Q: What does HSE give for a defect pair of Sc incorporated on the Si sublattice and antisite Si on the C sublattice (Sc_Si–Si_C) in 4H-silicon carbide (#186) (lowest-energy configuration for each charge state) (remark: not checked against measurements)?
A: The ΔE_form (-2% biaxial strain, (001) plane, q = +1, EF at VBM) is 803 meV and the change in defect formation energy at -1% strain under uniaxial stress along [100] for charge state +1, most favorable orientation, Fermi level at the VBM is 79 meV.

Task: estimate the HSE result for a defect pair of La incorporated on the Zr sublattice and N incorporated on the O sublattice (La_Zr–N_O) in baddeleyite (zirconium dioxide) (lowest-energy configuration for each charge state) (remark: it may have changed its form; not checked against measurements).
Answer: E_form(ε_biax = -2%) − E_form(ε_biax = 0), (001) plane, q = 0 300 meV

Task: estimate the HSE result for a defect pair of Ba incorporated on the Hf sublattice and H at an interstitial site (Ba_Hf–H_i) in monoclinic hafnia (#14) (lowest-energy configuration for each charge state) (remark: it may have changed its form; not checked against measurements).
Answer: ΔE_form (-2% biaxial strain, (001) plane, q = -3, EF at VBM) 547 meV and ΔEf (q = -3, EF = E_VBM) at -1% strain under uniaxial stress along [100] 173 meV